{"compound": "Ni2HfGa", "space_group": "#225", "method": "r²SCAN", "imaginary part of the dielectric constant due to interband transitions at 3 eV": 12, "imaginary part of the dielectric constant due to interband transitions at 5 eV": 15}